[r²SCAN] Ba3ZnIrO6 (C2/c, #15): barium phonon band centre = 107 cm⁻¹, zinc phonon band centre = 144 cm⁻¹, iridium phonon band centre = 183 cm⁻¹, oxygen phonon band centre = 362 cm⁻¹
[r²SCAN] ζ-dimanganese nitride: manganese phonon band centre = 197 cm⁻¹, nitrogen phonon band centre = 441 cm⁻¹
[r2SCAN+rVV10] CrMo2Se4S2 (Pc, #7): chromium phonon band centre = 244 cm⁻¹, molybdenum phonon band centre = 237 cm⁻¹, selenium phonon band centre = 193 cm⁻¹, sulfur phonon band centre = 256 cm⁻¹
[r²SCAN] bismuth(III) selenite (Bi2(SeO3)3) (P21/c, #14): bismuth phonon band centre = 92 cm⁻¹, selenium phonon band centre = 251 cm⁻¹, oxygen phonon band centre = 402 cm⁻¹
[r2SCAN+rVV10] In2GeSe (I-42d): ⟨ω_ph⟩ = 133 cm⁻¹, θ_D (from mean phonon frequency) = 256 K, widest phononic band gap = 25 cm⁻¹, zero-point energy = 24.8 meV per atom, constant-volume specific heat capacity at 298 K = 0.251 J g⁻¹ K⁻¹
[r²SCAN] Li3Al(BO3)2 (P-1, #2): lithium phonon band centre = 423 cm⁻¹, aluminum phonon band centre = 475 cm⁻¹, boron phonon band centre = 900 cm⁻¹, oxygen phonon band centre = 513 cm⁻¹
[r²SCAN] Mg2(BO3)F (Pnma): magnesium phonon band centre = 328 cm⁻¹, boron phonon band centre = 921 cm⁻¹, oxygen phonon band centre = 518 cm⁻¹, fluorine phonon band centre = 311 cm⁻¹
[r²SCAN] BaMgSi (Pnma, #62): barium phonon band centre = 80 cm⁻¹, magnesium phonon band centre = 198 cm⁻¹, silicon phonon band centre = 201 cm⁻¹
[r²SCAN] PbHoCuSe3 (Pnma, #62): lead phonon band centre = 46 cm⁻¹, holmium phonon band centre = 99 cm⁻¹, copper phonon band centre = 112 cm⁻¹, selenium phonon band centre = 135 cm⁻¹
[r²SCAN] LiZn(CO3)(OH) (Pmn21, #31): lithium phonon band centre = 409 cm⁻¹, zinc phonon band centre = 177 cm⁻¹, hydrogen phonon band centre = 1716 cm⁻¹, carbon phonon band centre = 1012 cm⁻¹, oxygen phonon band centre = 496 cm⁻¹
[r2SCAN+rVV10] Ho2Se3 (Fddd): holmium phonon band centre = 105 cm⁻¹, selenium phonon band centre = 143 cm⁻¹
[r2SCAN+U] Sr2CoO2Cl2 (I4/mmm): strontium phonon band centre = 131 cm⁻¹, cobalt phonon band centre = 203 cm⁻¹, oxygen phonon band centre = 362 cm⁻¹, chlorine phonon band centre = 156 cm⁻¹
[r²SCAN] ScCoB4 (Pbam, #55): scandium phonon band centre = 248 cm⁻¹, cobalt phonon band centre = 255 cm⁻¹, boron phonon band centre = 637 cm⁻¹
[r²SCAN] Ca2VN3 (C2/c, #15): calcium phonon band centre = 206 cm⁻¹, vanadium phonon band centre = 399 cm⁻¹, nitrogen phonon band centre = 470 cm⁻¹
[r²SCAN] olivine-type LiInGeO4: lithium phonon band centre = 300 cm⁻¹, indium phonon band centre = 174 cm⁻¹, germanium phonon band centre = 297 cm⁻¹, oxygen phonon band centre = 456 cm⁻¹
[r²SCAN] β-Ga2O3 (C2/m): gallium phonon band centre = 245 cm⁻¹, oxygen phonon band centre = 492 cm⁻¹
[r²SCAN] Sr2Bi2O5 (Pnma, #62): strontium phonon band centre = 138 cm⁻¹, bismuth phonon band centre = 114 cm⁻¹, oxygen phonon band centre = 357 cm⁻¹
[r2SCAN+rVV10] zinc tungsten oxide (ZnWO4) (C2/c, #15): zinc phonon band centre = 175 cm⁻¹, tungsten phonon band centre = 196 cm⁻¹, oxygen phonon band centre = 484 cm⁻¹
[r²SCAN] trimagnesium dinitride (Mg3N2) (R-3c, #167): magnesium phonon band centre = 324 cm⁻¹, nitrogen phonon band centre = 476 cm⁻¹
[r²SCAN] CuRhAsO6 (P-31c): ⟨ω_ph⟩ = 391 cm⁻¹, θ_D (from mean phonon frequency) = 750 K, widest phononic band gap = 37 cm⁻¹, zero-point energy = 72.7 meV per atom, constant-volume specific heat capacity at 298 K = 0.487 J g⁻¹ K⁻¹
[r²SCAN] actinium sesquioxide (Ac2O3) (P-3m1, #164): actinium phonon band centre = 106 cm⁻¹, oxygen phonon band centre = 315 cm⁻¹
[r2SCAN+U+rVV10] Cs3Cr2Br9 (P63/mmc, #194): cesium phonon band centre = 55 cm⁻¹, chromium phonon band centre = 230 cm⁻¹, bromine phonon band centre = 106 cm⁻¹
[r²SCAN] LaSn (Cmcm, #63): lanthanum phonon band centre = 97 cm⁻¹, tin phonon band centre = 100 cm⁻¹
[r²SCAN] Nb2AlC MAX phase (P63/mmc, #194): niobium phonon band centre = 213 cm⁻¹, aluminum phonon band centre = 245 cm⁻¹, carbon phonon band centre = 601 cm⁻¹